[r²SCAN] potassium scandium indium oxide K2ScInO4 (space group No. 10): mass per unit volume = 4.448 g/cm³, average nearest-neighbor distance ⟨dNN⟩ = 2.304 Å, a = 5.658 Å, cell length b = 3.256 Å, lattice constant c = 6.411 Å, cell angle beta (conventional cell) = 107.3 °
[HISS+SOC] Sr-Mg-Ag-In compound SrMgAg2In2 (space group No. 164), strained +3% in shear between [1-100] and [0001]: theoretical energy gap = 0.00 eV
[TASK] cesium rubidium lithium phosphide Cs3RbLi2P2 (space group No. 6), ε_[100] = -3%, uniaxial: theoretical smallest valence-to-conduction band gap at the same k-point = 2.702 eV
[HSE] ZrFeRhGa (space group F-43m) (remark: without LO-TO splitting): top zone-centre optical mode = 252 1/cm
[rev-vdW-DF2] tungsten hafnium molybdenum sulfide WHfMo2S8 (space group No. 187): density of states N(E) averaged over approximately EF ± 0.4 eV = 0.106 states/eV per atom
[optPBE-vdW] MgHg2Zn3Se6 (space group P3m1): volume per atom = 26.8 A^3/atom
[r²SCAN] potassium sodium silver oxide K4Na3AgO4 (space group No. 121): me* = 0.37 m_e
[rev-vdW-DF2] niobium vanadium nitride NbVN2 (space group No. 25), (1+1) SL: density of states N(E) averaged over approximately EF ± 0.4 eV = 0.192 states/eV per atom
[PET-OMAD-S (machine-learned potential)] Ag-In-Au compound AgIn2Au (space group No. 107): volume per atom = 21.1 A^3/atom
[PET-MAD-S 1.6 (machine-learned potential)] tantalum titanium carbide TaTi5C3 (space group No. 146): formation energy = -0.80 eV per atom
[GGA-PBEsol] rubidium potassium gold phosphide RbKAu4P2 (space group No. 82): a = 5.791 Å, lattice constant c = 14.57 Å, mass per unit volume = 6.624 g/cm³, average nearest-neighbor distance ⟨dNN⟩ = 2.663 Å
[GGA-PBEsol] beryllium lead sulfide BePb4S5 (space group No. 71) (remark: without LO-TO splitting): top zone-centre optical mode = 316 1/cm
[r²SCAN] zinc-blende ZnS (space group F-43m), -1% uniaxial strain along [001]: static dielectric constant κ = 8.5; vs experiment: ZnS (sphalerite, F-43m): static permittivity 8.32 (single crystal, clamped (constant strain))
[AM05] Sc3Ni6ZnIn2 (space group Immm): density of states N(E) averaged over approximately EF ± 0.4 eV = 0.677 states/eV per atom
[LDA] titanium niobium cobalt silicide TiNbCoSi2 (space group No. 119), under 7.5 GPa pressure: magnetic moment per atom = 0.27 μB/atom
[PET-OMAD-S (machine-learned potential)] tungsten digermanide (WGe2) (space group No. 139), ε_[100] = +0.75%, uniaxial: wavenumber of the lowest-lying optical phonon at the Brillouin zone centre (negative if imaginary) = 164.3 1/cm